{"formula": "monoclinic Hf3P8Si3", "sg": "No. 5", "xc": "r2SCAN", "volume [Å³ per atom]": 20.0}